First-principles data

According to DFT (r2SCAN), TaRuPt₄Si (No. 123) has a mass per unit volume of 16.96 g/cm^3, an energy relative to competing phases of -29 meV per atom, a cohesive energy per atom of 6.68 eV atom⁻¹ and a N(EF) of 0.50 per eV per atom. According to DFT (r2SCAN), Li₂Ce₃P₂O₄ (No. 139) has a mass per unit volume of 5.49 g/cm^3, an energy relative to competing phases of 51 meV per atom, a cohesive energy per atom of 5.59 eV atom⁻¹ and a N(EF) of 0.10 per eV per atom. According to r2SCAN+rVV10, GeP₄Br₄ (No. 216) has a mass per unit volume of 2.75 g/cm^3 and a cohesive energy per atom of 2.94 eV atom⁻¹. According to r2SCAN+rVV10, Rb₂PdPb₆ (No. 189) has a mass per unit volume of 7.83 g/cm^3, a cohesive energy per atom of 2.94 eV atom⁻¹ and a N(EF) of 0.537 per eV per atom. According to DFT (r2SCAN), Li2PbGeS4 (Cmmm) has a mass per unit volume of 4.65 g/cm^3, a cohesive energy per atom of 3.44 eV atom⁻¹ and a N(EF) of 0.074 per eV per atom. Experiment gives Li2PbGeS4 (tetragonal, I-42m) a density of 4.244 g/cm³ (173 K, calculated from X-ray cell). At the r2SCAN+rVV10 level, Nb₂PdAl₃ (No. 194) shows a mass per unit volume of 6.66 g/cm^3, an energy relative to competing phases of -64 meV per atom, a cohesive energy per atom of 5.51 eV atom⁻¹ and a N(EF) of 0.23 per eV per atom. At the r2SCAN+rVV10 level, LiSbS₂ (No. 227) shows a mass per unit volume of 3.97 g/cm^3 and a cohesive energy per atom of 3.39 eV atom⁻¹. At the DFT (r2SCAN) level, Ti₂TaGe₂ (No. 65) shows a mass per unit volume of 8.71 g/cm^3, an energy relative to competing phases of 38 meV per atom, a cohesive energy per atom of 5.61 eV atom⁻¹ and a N(EF) of 0.43 per eV per atom. According to r2SCAN+rVV10, BeF2 (P1) has a mass per unit volume of 1.70 g/cm^3, an energy relative to competing phases of 29 meV per atom and a cohesive energy per atom of 5.38 eV atom⁻¹. Measurements on BeF2 (amorphous, glass) find a density of 1.982 g/cm³. Measurements on BeF2 (phase not stated) find a cohesive energy of 5.13 eV per atom (heats of formation). At the DFT (r2SCAN) level, LiFe₂Ir₂P₁₂ (No. 12) shows a mass per unit volume of 5.90 g/cm^3, an energy relative to competing phases of 25 meV per atom, a cohesive energy per atom of 4.43 eV atom⁻¹ and a N(EF) of 0.23 per eV per atom. According to r2SCAN+rVV10, RbCl5 (Cm) has a mass per unit volume of 2.40 g/cm^3, an energy relative to competing phases of 35 meV per atom and a cohesive energy per atom of 2.13 eV atom⁻¹. According to DFT (r2SCAN), LuYRuPt (No. 216) has a mass per unit volume of 11.91 g/cm^3, an energy relative to competing phases of 52 meV per atom, a cohesive energy per atom of 5.97 eV atom⁻¹ and a N(EF) of 0.36 per eV per atom.